{"compound": "tetragonal AlTiNbO₆", "space_group": "#79", "method": "PBEsol", "formation energy [eV/atom]": -2.87}
{"compound": "Na7O3(OH)", "space_group": "R3m", "method": "r2SCAN", "formation energy [eV/atom]": -1.33}
{"compound": "triclinic TlAl₁₅Sn₈O₃₂", "space_group": "#1", "method": "r2SCANh", "formation energy [eV/atom]": -2.56}
{"compound": "monoclinic Fe₇Co₁₂Si₅", "space_group": "#12", "method": "r2SCAN", "formation energy [eV/atom]": -0.38}
{"compound": "rhombohedral Cd₅SeS₄", "space_group": "#160", "method": "r2SCAN+rVV10", "formation energy [eV/atom]": -0.77}
{"compound": "rhombohedral Ni₇Pt", "space_group": "#166", "method": "r2SCAN", "formation energy [eV/atom]": 0.05}
{"compound": "cubic V₃Pd₂₁In₈", "space_group": "#225", "method": "r2SCAN", "formation energy [eV/atom]": -0.44}
{"compound": "monoclinic KCa₄Hg₂TlC₁₆", "space_group": "#12", "method": "r2SCAN+rVV10", "formation energy [eV/atom]": -0.15}
{"compound": "SrAl2Ge2", "space_group": "P-3m1", "method": "r2SCAN", "formation energy [eV/atom]": -0.49}
{"compound": "orthorhombic HfGaGe", "space_group": "#63", "method": "r2SCAN", "formation energy [eV/atom]": -0.50}
{"compound": "tetragonal CuMgBeAlS₄", "space_group": "#82", "method": "r2SCAN", "formation energy [eV/atom]": -1.18}
{"compound": "Zn10Ti19O48", "space_group": "C2", "method": "HSE06", "formation energy [eV/atom]": -2.69}
{"compound": "cubic TiFeIrAl", "space_group": "#216", "method": "r2SCAN", "formation energy [eV/atom]": -0.79}
{"compound": "tetragonal CaYNi₂Ga₂", "space_group": "#99", "method": "r2SCAN", "formation energy [eV/atom]": -0.51}
{"compound": "HgW2S4", "space_group": "R3", "method": "r2SCAN+rVV10", "formation energy [eV/atom]": -0.76}
{"compound": "orthorhombic KCuTiSe₂S", "space_group": "#63", "method": "r2SCAN", "formation energy [eV/atom]": -1.19}